| Crystal | System | Theory | Remark | ²H quadrupole coupling constant C_Q [MHz] | Electric field gradient asymmetry parameter |
|---|---|---|---|---|---|
| low-density a-InGaZnO4 model with ρ = 5.24 g·cm⁻³ | H atom (of a hydroxyl; nearest O at 0.970 and 2.48 Å; its O has Zn at 1.97 Å (which has 4 O), Zn at 2.17 Å (4 O), In at 2.20 Å (5 O)) at interstitial H (charge +1; as a hydroxyl; nearest metals Zn at 2.4 Å, In at 2.6 Å, Zn at 2.6 Å, Zn at 2.8 Å and In at 2.9 Å) | LAK on r2SCAN geometries | such values missed their lab check, which had only other elements; a learned potential made the glass | 0.290 | 0.04 |